DFT results

Sc transport along the coincidence interface of Rh(111) with α-Al2O3(0001), Al-terminated, periodic interface cell with 3:1 surface cells, 30° between the lattices, Al2O3 strain -2.2% × -2.2%; GGA-PBEsol (remark: the same calculation in r2SCAN missed its lab check; an idealized interface; the cell's two interfaces act on each other across the thin layer); relative energy of substitutional Sc, referenced to the most stable Sc state there: 0.00 eV; energy of the Sc–vacancy complex on Rh sites above the most stable Sc configuration there: 0.61 eV